Compound; Symmetry; Method; CIE 1976 lightness; Redness (a*); Yellowness (b*); C*
Cu15Au4Ge (copper gold germanide); P4/mmm, tetragonal; DFT (r2SCAN); 85; 1; 8; 8
YCuAgSi2 (yttrium copper silver silicide); I-4m2, tetragonal; DFT (r2SCAN); 74; 5; 0.00; 5